Simulation summary

| Compound | Symmetry | Case | Theory | Result |
|---|---|---|---|---|
| ZrO(SeO<sub>3</sub>) | P2<sub>1</sub>/m | - | r2SCAN+D4 | bulk modulus 98 GPa |
| Hf<sub>3</sub>Ti<sub>2</sub>Nb<sub>5</sub>O<sub>15</sub>N<sub>5</sub> | P2<sub>1</sub> | - | HSE06 | volume 10.7 Å³ per atom |
| Sc4TaV3Ir8Sb8 | P-4 | - | r²SCAN | net moment 0.00 μB per atom |
| B<sub>2</sub>O<sub>3</sub>-II | - | temperature: 300, bands: hse06, carriers: electrons, doping: 19 | strained cells' levels (r2SCAN, without spin-orbit coupling) | electrons' deformation potential 9.9 eV |